Simulation summary

(110)-oriented B3 AlAs surface, slab thickness = 16.2 Å | PBE+D4 | E$_{vac}$ − E$_{CBM}$: 4.29 eV [expt.: AlAs (F-43m): electron affinity = 3.5 eV (approximate value)]
hexagonal PbI$_{2}$ in P6$_{3}$mc, 2D form, layer count 2 | PBE+D3(BJ) | E$_{vac}$ − E$_{CBM}$: 3.80 eV
rhombohedral BiSbSe$_{2}$Te in R3m, 2D form, layer count 2 | RPBE+D3 | E$_{vac}$ − E$_{CBM}$: 4.72 eV
(110)-oriented tetragonal GeSiO$_{4}$ surface in I4$_{1}$md, slab thickness = 8.6 Å | RPBE | E$_{vac}$ − E$_{CBM}$: 5.78 eV
TiSnS4 in Imma, (110) surface, 12.5 Å film | DFT (LDA) | E$_{vac}$ − E$_{CBM}$: 5.81 eV
In2GaAl3P3As3 in Cm, (010) surface, 12.1 Å film | DFT-PBEsol | E$_{vac}$ − E$_{CBM}$: 4.20 eV
(11$\bar{2}$0)-oriented trigonal Al$_{2}$CaSi$_{2}$ surface in P$\bar{3}$m1, slab thickness = 4.2 Å | PBEsol+D3 | E$_{vac}$ − E$_{CBM}$: 3.69 eV
2H-SnS2 in P-3m1, sheet, 3 layers | HSE06@PBE | E$_{vac}$ − E$_{CBM}$: 4.98 eV [expt.: SnS2 (P-3m1): electron affinity = 4.16 eV (single crystal, 300 K, slight surface contamination, possible band bending, XPS and IPES)]
(010)-oriented monoclinic AlInN$_{2}$ surface in Cm, slab thickness = 6.6 Å | BLYP+D3 | E$_{vac}$ − E$_{CBM}$: 3.76 eV
Sb2Se2Te in R-3m, sheet, 1 layer | PBE+D3(BJ) | E$_{vac}$ − E$_{CBM}$: 4.55 eV
SnO2 in P42/nmc, (100) surface, 7.2 Å film | DFT-PBE | E$_{vac}$ − E$_{CBM}$: 6.34 eV [expt.: SnO2 (P42/mnm): electron affinity = 4.8 eV]
SrTe, slab model of the (001) surface, ~13 Å thick | PW91 | E$_{vac}$ − E$_{CBM}$: 2.09 eV
WSSe in R3m, sheet, 4 layers | DFT-r2SCAN (remark: doubtful) | E$_{vac}$ − E$_{CBM}$: 5.71 eV
(010)-oriented monoclinic Ag$_{4}$GeCS$_{6}$ surface in Cm, slab thickness = 11.8 Å | DFT-r2SCAN | E$_{vac}$ − E$_{CBM}$: 4.78 eV
(0001)-oriented β-Si$_{3}$N$_{4}$ surface in P6$_{3}$/m, slab thickness = 4.4 Å | PBE+D3 | E$_{vac}$ − E$_{CBM}$: 4.51 eV [expt.: Si3N4 (amorphous): electron affinity = 2.1 eV]
bulk Janus 3R-MoSSe, 2D form, layer count 2 | r2SCAN+D3(BJ) (remark: doubtful) | E$_{vac}$ − E$_{CBM}$: 3.82 eV
(111)-oriented diamond-cubic Ge surface, H-terminated 19.7 Å slab | DFT-PBE | E$_{vac}$ − E$_{CBM}$: 3.87 eV
SnGeSi4 in P3m1, (11-20) surface, 8.1 Å film, hydrogen-capped | HSE06@PBE | E$_{vac}$ − E$_{CBM}$: 3.21 eV
CsKF2 in P4/mmm, (110) surface, 11.4 Å film | r2SCAN+D3(BJ) | E$_{vac}$ − E$_{CBM}$: 0.30 eV
(0001)-oriented rhombohedral Tl$_{6}$TeO$_{6}$ surface in R$\bar{3}$, slab thickness = 3.7 Å | DFT-r2SCAN | E$_{vac}$ − E$_{CBM}$: 1.78 eV
(11$\bar{2}$0)-oriented hexagonal CaKCO$_{3}$F surface in P$\bar{6}$m2, slab thickness = 10.3 Å | HSE06@PBE | E$_{vac}$ − E$_{CBM}$: 1.43 eV
Ga2AlAs3 in Imm2, (100) surface, 6.1 Å film | rSCAN | E$_{vac}$ − E$_{CBM}$: 4.86 eV
(110)-oriented zinc-blende MgSe surface, slab thickness = 6.3 Å | DFT-PBEsol | E$_{vac}$ − E$_{CBM}$: 3.36 eV
SiO2 in C2221, (110) surface, 13.2 Å film | DFT-r2SCAN | E$_{vac}$ − E$_{CBM}$: 4.23 eV [expt.: SiO2 (phase not stated): electron affinity = 0.9 eV]